Computed values

crystal & system & method & remark & result \\
\hline
amorphous mixed oxide of indium, gallium and zinc in the atomic proportions 10:1:1 & In atom (bonded to 5 O; 2.56 Å from the defect) at an O vacancy (charge +2; the missing O was bonded to 3 In; nearest metals In at 1.9 Å, In at 2.2 Å, In at 2.6 Å, In at 3.5 Å and In at 3.7 Å) & r2SCAN meta-GGA & such values missed their lab check, which had only other elements; a learned potential made the glass; the structure isn't a minimum in HSE06; includes a lasting rearrangement of the glass & ¹¹⁵In quadrupole coupling C_Q (eQV_zz/h) -318 MHz; EFG tensor asymmetry 0.28 \\
Pca2_1 HfO$_{2}$ (001) slab in vacuum (2 cation layers) & polar axis: c, cell area: 26 Å², H$_{2}$O uptake: 2 per face per cell, face labels: as-cut polarization & r²SCAN+rVV10 & not checked against measurements; the film left that phase as it relaxed, and what it became depends on the search; sensitive to the arrangement of H & vacuum level of the positively polarized surface relative to the negatively polarized surface 0.00 eV \\
gaseous ZrCl4(AsH3) & name: (arsine)tetrachlorozirconium & ωB97X-D3(BJ) & - & minimum center–ligand bond length r(Zr–Cl) 2.333 Å; center-to-ligand d$_{max}$(Zr–Cl) 2.345 Å; Zr-As internuclear distance 2.878 Å; minimum As-Zr-Cl angle 79 deg; ∠(As–Zr–Cl)_max 180 deg; smallest ∠(Cl–Zr–Cl) 100 deg \\
chlorine adatom on free-standing single-layer 1T-HfSe$_{2}$ & - & HSE06 hybrid DFT & - & stable defect charge q (E$_{F}$ = midgap) -1 e; highest stable charge state 1 e; lowest accessible stable charge state q -1 e \\
amorphous mixed oxide of indium, gallium and zinc in the atomic proportions 1:3:2 & O atom (bonded to 1 In and 3 Zn; 2.70 Å from the defect) at an O vacancy (charge 0; the missing O was bonded to 1 Ga and 3 Zn; nearest metals Zn at 1.4 Å, Ga at 1.6 Å, Zn at 2.0 Å, Zn at 2.0 Å and Ga at 3.1 Å) & HSE06 on r²SCAN geometries & such values missed their lab check; a learned potential made the glass; the sign means little, as η is near 1 & C_Q (e²qQ/h) of ¹⁷O -2.46 MHz \\
gas-phase silylation MoH2Cp2 + SiH2Cl2 → MoH(SiHCl2)Cp2 + H2 & - & r²SCAN-D4//ωB97X-D3(BJ) & not checked against measurements & molar reaction enthalpy Δ$_{r}$H at T = 298 K -60.5 kJ mol⁻¹ \\
glassy Zr$_{2}$Al$_{2}$O$_{7}$ & one He atom, at one cell's bottleneck, in a ring of 2 Al, 2 Zr and 4 O atoms, centred 1.34 Å from the nearest atom of the undisturbed glass, closest contact He to Al 1.83 Å, at the transition state & r²SCAN+rVV10 & a learned potential made the glass; bonds of the glass change & harmonic vibrational frequency of the guest's highest mode with the glass atoms frozen 860 cm-1; 2nd highest harmonic frequency of the guest (host atoms fixed) 620 cm-1 \\
anti-CdI2-type disilver fluoride & - & PBEsol + Boltzmann transport with electron-phonon scattering & the same calculation in r2SCAN missed its lab check & a-axis phonon-limited resistivity at 295 K 9.87 μΩ cm; phonon-limited electrical resistivity along c at 295 K 52.1 μΩ cm; resistivity due to phonon scattering at T = 295 K (1/σ$_{avg}$, with σ averaged over directions) 13.5 μΩ cm; carrier mean free path of the electrons at 295 K, as the ρλ product over the electron-phonon resistivity 15.9 nm \\